Computed values

Ga_Ta in ditantalum silicide (I4/mcm) (1 of 16 replaced) was studied in DFT (LDA), where its density of states within about 0.4 eV of the Fermi energy equals 0.571 states/eV per atom.
La2AsSe (P4/mmm) was studied in DFT (r2SCAN), where its density of states within about 0.4 eV of the Fermi energy equals 0.381 states/eV per atom.
Ti_Sc (6-fold site) in IrSc₂ (Fd3̄m) (1 of 16 replaced) was studied in DFT (r2SCAN), where its density of states within about 0.4 eV of the Fermi energy equals 0.786 states/eV per atom.
Within DFT-PBEsol, Nb_Hf in Ag₂TiHf (P4mm) (1 of 8 replaced) is found to have a density of states within about 0.4 eV of the Fermi energy of 0.587 states/eV per atom.
Co_Zr⁰ (next to 12 Co and 4 Zr) in ZnCo₈Zr₃ (Cm) (supercell size: 36 atoms) was studied in DFT (r2SCAN), where its density of states within about 0.4 eV of the Fermi energy equals 0.865 states/eV per atom, its spin polarisation in the vicinity of the Fermi level equals -42.77 %, its net spin magnetization integrated over the cell equals 32.4 μB and its maximum spin magnetic moment on a single atom equals 1.794 μB.
Mo₂Sc₂BC₂ (P1) was studied in DFT (LDA), where its density of states within about 0.4 eV of the Fermi energy equals 0.488 states/eV per atom.
Within TM, Hᵢ⁰ in SnGe₄Si₉ (R3m) (supercell size: 42 atoms) is found to have a density of states within about 0.4 eV of the Fermi energy of 0.094 states/eV per atom.
BaZnCdGa2 (C2) was studied in hybrid DFT (HSE06), where its density of states within about 0.4 eV of the Fermi energy equals 0.378 states/eV per atom.
Within r2SCAN+SOC, GaPd₂LaMg (I4̄m2) is found to have a density of states within about 0.4 eV of the Fermi energy of 0.555 states/eV per atom.
Within DFT (r2SCAN), InHgPd₂Sc₄ (C2/m) is found to have a density of states within about 0.4 eV of the Fermi energy of 0.719 states/eV per atom.
Cd_Al in AlPtU (P6̄2m) (1 of 9 replaced) was studied in DFT-PBEsol, where its density of states within about 0.4 eV of the Fermi energy equals 1.859 states/eV per atom, its spin polarisation in the vicinity of the Fermi level equals 63.50 %, its net spin magnetization integrated over the cell equals 17.53 μB and its maximum spin magnetic moment on a single atom equals 1.758 μB.
Cr_Sn in α-tin (1 of 32 replaced) was studied in HISS, where its density of states within about 0.4 eV of the Fermi energy equals 0.128 states/eV per atom and its maximum spin magnetic moment on a single atom equals 3.992 μB.
Cᵢ⁰ in NbHf₆C₇ (R3̄m) (supercell size: 42 atoms) was studied in DFT (r2SCAN), where its density of states within about 0.4 eV of the Fermi energy equals 0.190 states/eV per atom.
majindeite (Mo₃Mg₂O₈) was studied in HSEsol (remark: doubtful: the cell's symmetry or starting geometry may have kept it from a lower structure), where its density of states within about 0.4 eV of the Fermi energy equals 0.000 states/eV per atom.
Pd substituting for Pt (site 2 of 2) in La3IrPt2 (C2/m) (1 in 12) was studied in mBEEF, where its density of states within about 0.4 eV of the Fermi energy equals 0.609 states/eV per atom.
Within AM05, Al₂Co₃Nb (P4/mmm) is found to have a density of states within about 0.4 eV of the Fermi energy of 0.626 states/eV per atom.
Within DFT-PBEsol, Ni₃CoFe (P3m1) is found to have a density of states within about 0.4 eV of the Fermi energy of 1.216 states/eV per atom, a spin polarisation in the vicinity of the Fermi level of -50.28 % and a maximum spin magnetic moment on a single atom of 2.381 μB.
Al₂Sc₆O (Fm3̄m) was studied in r2SCAN+rVV10, where its density of states within about 0.4 eV of the Fermi energy equals 0.945 states/eV per atom.
Within hybrid DFT (HSE06), a neutral Pt vacancy in Ti2IrPtCu2Al2 (P-4m2) (32-atom cell) is found to have a density of states within about 0.4 eV of the Fermi energy of 0.428 states/eV per atom.
Li_Zn (next to 4 Ag, 2 Al and 6 Zn) in AlZn₅Ag₂ (I4/mmm) (1 of 20 replaced) was studied in r2SCAN+SOC, where its density of states within about 0.4 eV of the Fermi energy equals 0.263 states/eV per atom.
Within AM05, Nᵢ⁰ in Ti₄N (Cmmm) (supercell size: 30 atoms) is found to have a density of states within about 0.4 eV of the Fermi energy of 0.868 states/eV per atom.
Within DFT (r2SCAN), Cu₂Ag₃Co₃ (R3m) is found to have a density of states within about 0.4 eV of the Fermi energy of 0.568 states/eV per atom, a spin polarisation in the vicinity of the Fermi level of -53.98 % and a maximum spin magnetic moment on a single atom of 2.045 μB.
V_Ta⁰ in PtTaTe₅ (P2₁/m) (supercell size: 28 atoms) was studied in HSE06+D3(BJ), where its density of states within about 0.4 eV of the Fermi energy equals 0.261 states/eV per atom.
Mo_W (next to 8 Nb) in W₄Nb₃Ta (Pmmm) (12.5% Mo-doped) was studied in HISS, where its density of states within about 0.4 eV of the Fermi energy equals 0.609 states/eV per atom.